{"formula": "Ni4P2Zr", "sg": "P42/mnm, #136", "case": "(001) surface, 8.9-Å-thick slab", "xc": "hybrid DFT (HSE06)", "electronic DOS in a window of about ±0.2 eV centered on the Fermi energy [states/eV per atom]": 0.477}
{"formula": "AsSe2", "sg": "C2/m, #12", "case": "two-dimensional (2D) nanosheet, 1L", "xc": "rVV10", "electron affinity χ [eV]": 4.35}
{"formula": "F6Li2W", "sg": "P-31m, #162", "case": "neutral interstitial H atom, 27-atom host supercell, chemical potentials taken from the elemental phases", "xc": "DFT (r2SCAN)", "E_f [eV]": 2.20}
{"formula": "HgZnTe2", "sg": "I-42d", "case": "(110) surface, 13.4 Å film", "xc": "hybrid DFT (HSE06)", "calculated energy gap [eV]": 1.59}
{"formula": "ordered InAs0.75Sb0.25", "sg": "Pmm2, #25", "case": "neutral In vacancy (next to 3 As and 1 Sb), 32-atom host supercell, chemical potentials taken from the elemental phases", "xc": "DFT (r2SCAN)", "remark": "doubtful: the k-mesh, or the interpolation on it, may be too coarse", "E_f [eV]": 3.15}
{"formula": "monoclinic LaTaO4", "sg": "P21/c", "case": "K substituting for La, 1 in 4", "xc": "HISS", "calculated energy separation between the highest filled and lowest empty states [eV]": 2.831, "total spin moment per cell [Bohr magnetons]": 2, "maximum local spin moment [Bohr magnetons]": 0.738}
{"formula": "A15 V3Au", "sg": "Pm-3n", "case": "Lu substituting for Au, 1 in 8", "xc": "DFT-PBEsol", "ΔE_sub [eV]": 2.14}
{"formula": "Sr2AgGa", "sg": "P21/m", "xc": "DFT (r2SCAN)", "electronic DOS in a window of about ±0.4 eV centered on the Fermi energy [states/eV per atom]": 0.658}
{"formula": "scheelite strontium tungstate", "sg": "I41/a, #88", "xc": "mBEEF", "mean atomic volume [Å³ per atom]": 15.2}
{"formula": "Co5Ge3", "sg": "P63/mcm, #193", "case": "(10-11) surface, 5.6-Å-thick slab", "xc": "DFT (LDA)", "electronic DOS in a window of about ±0.2 eV centered on the Fermi energy [states/eV per atom]": 1.465, "spin polarization around the Fermi energy [%]": -50.85, "maximum local spin moment [Bohr magnetons]": 1.275}
{"formula": "AgF4Pd", "sg": "C2/c, #15", "case": "O replacing F (2-fold site), 1 out of 16", "xc": "DFT (LDA)", "electronic DOS in a window of about ±0.4 eV centered on the Fermi energy [states/eV per atom]": 0.449}
{"formula": "CoPt6Ni5", "sg": "Cmmm", "case": "(010) surface, 5.7 Å film", "xc": "DFT-PBEsol", "magnetic moment per atom [μB/atom]": 0.65}